| Crystal | Symmetry | Functional | Result |
|---|---|---|---|
| Sr4As3 | I-43d | HSE06 | calculated energy gap 0.00 eV |
| Rb4HgBr6 | R-3c | r2SCAN+rVV10 | n(Rb 4p) per atom summed over filled states 6.0; mean energy of the filled rubidium 4p states measured from the valence band edge -9.25 eV; n(Hg 5d) per atom summed over filled states 10; mean energy of the filled mercury 5d states measured from the valence band edge -5.33 eV; n(Br 4p) per atom summed over filled states 5.7; mean energy of the filled bromine 4p states measured from the valence band edge -1.08 eV |